Computed values

## Be7 Ge8 P16 Pb1 [P-4]
r2SCANh results
crystal density: 3.84 g cm⁻³

## Au8 Ge8 La1 Sc7 [P3m1]
DFT (r2SCAN) results
crystal density: 9.35 g cm⁻³
energy above the lowest-energy combination of other phases: 32 meV/atom
cohesive energy (E_coh): 4.55 eV atom⁻¹
DOS(EF): 0.12 per eV per atom

## Co5 Mn2 Si12 [P4/mmm]
DFT (r2SCAN) results
crystal density: 5.23 g cm⁻³
energy above the lowest-energy combination of other phases: 42 meV/atom
cohesive energy (E_coh): 4.88 eV atom⁻¹
DOS(EF): 0.26 per eV per atom

## Ir2 Mo2 N1 [P63/mmc]
DFT (r2SCAN) results
crystal density: 15.31 g cm⁻³
energy above the lowest-energy combination of other phases: 42 meV/atom
cohesive energy (E_coh): 6.46 eV atom⁻¹
DOS(EF): 0.44 per eV per atom

## Cd4 Pt1 [Im-3m], spin polarisation off
DFT (r2SCAN) results
crystal density: 8.87 g cm⁻³
cohesive energy (E_coh): 2.26 eV atom⁻¹
DOS(EF): 0.228 per eV per atom

## Li2MgSe2 [P42/nmc]
r2SCAN+rVV10 results
crystal density: 3.10 g cm⁻³
energy above the lowest-energy combination of other phases: 58 meV/atom
cohesive energy (E_coh): 3.48 eV atom⁻¹

## Ag1 Mg1 Na1 O4 Sn1 [P21/c]
r2SCAN+rVV10 results
crystal density: 5.75 g cm⁻³
energy above the lowest-energy combination of other phases: 4 meV/atom
cohesive energy (E_coh): 4.53 eV atom⁻¹

## Co5 Mn1 Pt4 [P-1]
DFT (r2SCAN) results
crystal density: 14.27 g cm⁻³
cohesive energy (E_coh): 5.16 eV atom⁻¹
DOS(EF): 0.494 per eV per atom

## Ag3 Cl8 K1 Zn2 [P-43m]
DFT (r2SCAN) results
crystal density: 3.81 g cm⁻³
cohesive energy (E_coh): 2.77 eV atom⁻¹

## Ge1 La1 Os2 Si1 [I4mm]
DFT (r2SCAN) results
crystal density: 11.19 g cm⁻³
energy above the lowest-energy combination of other phases: 19 meV/atom
cohesive energy (E_coh): 6.36 eV atom⁻¹
DOS(EF): 0.45 per eV per atom

## Ge1 Ti1 [Cmcm]
DFT (r2SCAN) results
crystal density: 6.26 g cm⁻³
energy above the lowest-energy combination of other phases: 39 meV/atom
cohesive energy (E_coh): 4.90 eV atom⁻¹
DOS(EF): 0.45 per eV per atom
measured: Ge1 Ti1 (orthorhombic, Pmm2): density = 5.86 g/cm³

## Rh3Cu2Al4 [I4/mmm]
revTPSS results
crystal density: 7.82 g cm⁻³
DOS(EF): 0.24 per eV per atom